Computed values

DD-PBE0 on HSE06 geometries run on wurtzite AlN (P63mc), Ge on Al's site next to Zn on Al's site, charge +1, spin 1/2, about C1 symmetry, nucleus: Al with 4 N at 1.87 to 1.90 Å, 1.9 Å from the atom with the most spin, the higher in isotropic coupling's size of 2 such (remark: the isotropic part lacks core polarization) finished: isotropic component of the aluminum-27 hyperfine interaction = -23.9 MHz, axial part b of the aluminum-27 hyperfine interaction (A∥ = A_iso + 2b) = 0.98 MHz